Simulation summary

Calculations on WOF4 + N2H4 → W(NH2NH)(OH)F4 (addition, gas phase) with CCSD(T)//ωB97X-D3(BJ) (remark: not checked against measurements) yield an enthalpy of reaction at 298 K of -20.8 kJ/mol.

With ωB97M-V//ωB97X-D3(BJ), we obtain for the homogeneous gas reaction in which BCl3 and Si2H6 swap ligands to yield BHCl2 and SiH3SiH2Cl (remark: not checked against measurements) an enthalpy of reaction at 298 K of -12.2 kJ/mol, a reaction free energy ΔG at 100 °C and 1 bar of -21.7 kJ/mol, a reaction free energy ΔG at 200 °C and 1 bar of -23.9 kJ/mol, a reaction free energy ΔG at 300 °C and 1 bar of -26.1 kJ/mol and a reaction free energy ΔG at 400 °C and 1 bar of -28.2 kJ/mol.

With PW6B95-D3(BJ)//ωB97X-D3(BJ), we obtain for the gas-phase abstraction Zn(CH3)2 + CH3 → Zn(CH2)(CH3) + CH4 an enthalpy of reaction at 298 K of -20.5 kJ/mol.

Calculations on the gas-phase reaction MoOCl4 + Si(OSiH3)3 → MoOCl3 + SiCl(OSiH3)3 (second reactant: a molecular model of an E′ centre, which is a threefold Si with an unpaired electron; surface modeled: silica) with ωB97M-V//ωB97X-D3(BJ) (remark: not checked against measurements) yield an enthalpy of reaction at 298 K of -330.4 kJ/mol, a reaction free energy ΔG at 100 °C and 1 bar of -337.5 kJ/mol, a reaction free energy ΔG at 200 °C and 1 bar of -339.2 kJ/mol, a reaction free energy ΔG at 300 °C and 1 bar of -340.8 kJ/mol and a reaction free energy ΔG at 400 °C and 1 bar of -342.3 kJ/mol.

With ωB97M(2)//PBE0-D3(BJ), we obtain for the gas-phase reaction Co(dmap)3 + H2O → Co(OH)(dmap)2 + Hdmap (dmap: 1-dimethylamino-2-propoxo) (remark: not checked against measurements; a ground state's spin is unsure) a reaction enthalpy at 298 K of 4.6 kJ/mol.

Calculations on the homogeneous gas reaction in which NbF5 and BH3 swap ligands to yield NbHF4 and BH2F with PBE0-D3(BJ)//ωB97X-D3(BJ) (remark: not checked against measurements) yield an enthalpy of reaction at 298 K of 9.1 kJ/mol.

With optB88-vdW//PBE0-D3(BJ), we obtain for the gas-phase reaction CHCCCH → CHCCC + H a reaction enthalpy at 298 K of 525.1 kJ/mol.

With PW6B95-D3(BJ)//ωB97X-D3(BJ), we obtain for the bimolecular gas-phase insertion step SiH2 + Ga(CH3)3 → Ga(SiH2CH3)(CH3)2 an enthalpy of reaction at 298 K of -248.9 kJ/mol.

Calculations on the gas-phase reaction Si(nPr)(OMe)3 + HF → Si(nPr)F(OMe)2 + MeOH with PBE0-D3(BJ) (remark: not checked against measurements) yield a reaction enthalpy at 298 K of -41.5 kJ/mol and a reaction entropy at 298 K and 1 bar of 23 J/(mol K).

Calculations on the gas-phase oxidative addition IrCp(CO) + H2O → IrHCp(OH)(CO) with CCSD(T)//ωB97X-D3(BJ) (remark: the same calculation in ωB97M-V missed its lab check on transition metals' reaction enthalpies; strong spin-orbit coupling is left out) yield an enthalpy of reaction at 298 K of -136.0 kJ/mol.

With CCSD(T)//PBE0-D3(BJ), we obtain for the gas-phase reaction RuF6 + SiH4 → RuHF5 + SiH3F (remark: not checked against measurements; a species has a lower, rearranged form) a reaction enthalpy at 298 K of -181.8 kJ/mol.

With ωB97M-V//PBE0-D3(BJ) in PySCF, we obtain for the gas-phase reaction SiH2Br2 → SiH2Br + Br (remark: not checked against measurements) a reaction enthalpy at 298 K of 383.6 kJ/mol.

Calculations on the gas-phase reaction P(OEt)3 + H2O → P(OH)(OEt)2 + EtOH with ωB97M(2)//PBE0-D3(BJ) (remark: not checked against measurements) yield a reaction enthalpy at 298 K of 11.3 kJ/mol.

Calculations on the gas-phase oxidative-addition pathway from RhH(CO)3 + H2 to RhH3(CO)3 with CCSD(T)//ωB97X-D3(BJ) (remark: the same calculation in ωB97M-V missed its lab check on transition metals' reaction enthalpies) yield an enthalpy of reaction at 298 K of -20.0 kJ/mol.

With PW6B95-D3(BJ)//ωB97X-D3(BJ), we obtain for the gas-phase reaction RuO4 + Si(OH)(OSiH3)3 → RuO3(OSi(OSiH3)3)(OH) (second reactant: a molecular model of a lone silanol; surface modeled: silica) (remark: not checked against measurements; a species has a lower, rearranged form) an enthalpy of reaction at 298 K of 87.4 kJ/mol.

Calculations on the gas-phase reaction SnCl3(NHEt) → SnCl3(NH2) + C2H4 with CCSD(T)//PBE0-D3(BJ) (remark: not checked against measurements) yield a reaction enthalpy at 298 K of 66.4 kJ/mol.